Formula & Space group & Theory & Remark & Volume [Å3/atom] \\
\hline
Mo3WP6SbAs & Cm, #8 & PBEsol & - & 15.5 \\
Sn3Si2 & Imma, #74 & SOGGA & - & 27.9 \\
Co4WTa & P-3m1, #164 & PBEsol & - & 11.9 \\
Ta4Sr5O15 & P-3m1, #164 & r2SCAN & - & 13.4 \\
AlNi6Ta & P4/mmm, #123 & EAM (force field) & - & 12.0 \\
GaB3N3P & P3m1, #156 & r2SCAN+rVV10 & - & 8.7 \\
In4Ag2AsPTe4 & C222, #21 & r2SCAN & - & 31.5 \\
Hg6CdSeTe2S4 & Cm, #8 & Stillinger-Weber (force field) & - & 27.7 \\
InAl3La4O4 & I4mm, #107 & N12 & - & 21.9 \\
Ga4Y5 & C2/m, #12 & MACE-MPA-0 (machine-learned potential) & - & 24.9 \\
Mg2Rh3Ge2 & R-3m & PET-MAD-S 1.6 (machine-learned potential) & - & 15.6 \\
Ca3Sr2Ba2 & P-1, #2 & PBEsol & - & 47.9 \\
AlCrMgO4 & Imma, #74 & PET-OMat-S (machine-learned potential) & doubtful: it relaxed to a cell whose proportions differ from the given one's by over 8% & 10.3 \\
TlGdTe2 & R-3m, #166 & SevenNet-0 (machine-learned potential) & - & 36.0 \\
CuMoTi & P4/nmm, #129 & r2SCAN+D3(BJ) & - & 14.2 \\
Cr2MoAu12 & I4/m & PBEsol & - & 16.5 \\